Crystal	Symmetry	Method	Shortest distance from Co to its first shell of neighbours [Å]	Longest distance from Co to its first shell of neighbours [Å]
Fe2Co2Pd3Ni	No. 10	DFT-PBE	2.542	2.717
Fe3Co2Ni	No. 10	DFT-PBE	2.436	2.951